Computed values

Crystal & Symmetry & System & Theory & Remark & Result \\
\hline
CuSrO$_2$ & Cmcm, #63 & substitutional Co impurity at the Cu site, 1 in 8 & r2SCAN+rVV10 & doubtful & density of states within about 0.4 eV of the Fermi level 0.175 states/eV per atom; spin polarisation near the Fermi level -7.95 %; net spin moment of the cell 1.93 μB \\
InZr$_2$N MAX phase & - & - & r2SCAN+SOC & - & density of states within about 0.4 eV of the Fermi level 0.390 states/eV per atom \\
NiScSi$_3$ & Cmmm, #65 & - & GAM & - & density of states within about 0.4 eV of the Fermi level 0.250 states/eV per atom \\
Pd$_3$Pt$_3$Ge$_2$Si & P3, #143 & - & optB88-vdW & - & density of states within about 0.4 eV of the Fermi level 0.208 states/eV per atom \\
Ag$_3$Pt$_2$La & P6/mmm, #191 & - & HSE06 & - & density of states within about 0.4 eV of the Fermi level 0.291 states/eV per atom \\
Ga$_4$Zn$_3$PtBa$_2$ & P$\bar{4}$m2, #115 & substitutional Ni impurity at the Pt site, 1 in 4 & r2SCAN & - & density of states within about 0.4 eV of the Fermi level 0.467 states/eV per atom \\
RuCo2CuAl4 & R-3m & neutral Cu vacancy, 32-atom cell & r2SCAN & - & density of states within about 0.4 eV of the Fermi level 0.510 states/eV per atom \\
Zr₃Ti₃GaBiSb & No. 174 & - & PBEsol & - & density of states within about 0.4 eV of the Fermi level 0.602 states/eV per atom; energy of mixing from Zr3Ti3GaSb2 and Zr3Ti3GaBi2 in the P-62m structure 1.614 meV/atom \\
IrUSi$_3$ & I4mm, #107 & neutral vacancy on the U sublattice, 25-atom cell & PBEsol & - & density of states within about 0.4 eV of the Fermi level 1.181 states/eV per atom; spin polarisation near the Fermi level 64.75 %; net spin moment of the cell 7.783 μB; largest spin moment on one atom 1.736 μB \\
Fe3Al & Fm-3m & V substituting for Fe (next to 4 Al and 4 Fe), 1 in 24 & r2SCAN & doubtful & density of states within about 0.4 eV of the Fermi level 0.753 states/eV per atom; spin polarisation near the Fermi level -52.22 %; net spin moment of the cell 51.73 μB; largest spin moment on one atom 2.540 μB \\
Mo$_3$WS$_2$Te$_6$ & Pm, #6 & neutral vacancy on the Te sublattice (site 1 of 6), 24-atom cell & rVV10 & - & density of states within about 0.4 eV of the Fermi level 0.462 states/eV per atom \\
V3P & Pm-3n & As substituting for P, 1 in 8 & HISS & - & density of states within about 0.4 eV of the Fermi level 0.294 states/eV per atom \\
LaMg$_2$Ca & Fm$\bar{3}$m, #225 & substitutional Ti impurity at the Ca site, 1 in 8 & r2SCAN & - & density of states within about 0.4 eV of the Fermi level 0.834 states/eV per atom; spin polarisation near the Fermi level 0.68 %; net spin moment of the cell 2.115 μB; largest spin moment on one atom 1.828 μB \\
NbHf$_2$C$_3$ & P$\bar{3}$m1, #164 & neutral vacancy on the C sublattice (next to 3 Hf and 3 Nb), 24-atom cell & TASK & - & density of states within about 0.4 eV of the Fermi level 0.224 states/eV per atom \\
Ga$_3$Zn$_4$AgSr$_2$ & P$\bar{4}$m2, #115 & neutral Ag antisite on the Ga site (5-fold site), 30-atom cell & r2SCAN & - & density of states within about 0.4 eV of the Fermi level 0.378 states/eV per atom \\
CsCl-type RuSi & Pm-3m & Ag substituting for Ru, 1 in 16 & HSE12s & - & density of states within about 0.4 eV of the Fermi level 0.197 states/eV per atom \\
Zn$_3$NiZr & P$\bar{1}$, #2 & substitutional Cd impurity at the Zn site (6-fold site), 1 in 18 & BEEF-vdW & - & density of states within about 0.4 eV of the Fermi level 0.578 states/eV per atom \\
ZrYGe & I4/mmm, #139 & substitutional As impurity at the Ge site, 1 in 10 & WC & - & density of states within about 0.4 eV of the Fermi level 1.018 states/eV per atom \\
Ta5Nb2C7 & R-3m & B substituting for C (site 2 of 4), 14.3% B & r2SCAN & - & density of states within about 0.4 eV of the Fermi level 0.312 states/eV per atom \\
In$_4$CuAu & P4/mmm, #123 & - & HSE06 & - & density of states within about 0.4 eV of the Fermi level 0.269 states/eV per atom \\
Sn$_5$Au$_2$Sr$_5$ & C2/m, #12 & - & SOGGA11 & - & density of states within about 0.4 eV of the Fermi level 0.524 states/eV per atom \\
Al$_4$IrEuSi$_2$ & P4/mmm, #123 & substitutional Ni impurity at the Ir site, 1 in 4 & PBEsol & - & density of states within about 0.4 eV of the Fermi level 0.535 states/eV per atom; spin polarisation near the Fermi level 54.15 %; net spin moment of the cell 27.23 μB; largest spin moment on one atom 6.733 μB \\
orthorhombic platinum monosilicide & Pnma, #62 & - & rMS-RPBEl & - & density of states within about 0.4 eV of the Fermi level 0.247 states/eV per atom \\
NbW$_2$TiSe$_8$ & P$\bar{6}$m2, #187 & substitutional In impurity at the W site, 12.5% In & rVV10 & - & density of states within about 0.4 eV of the Fermi level 0.533 states/eV per atom \\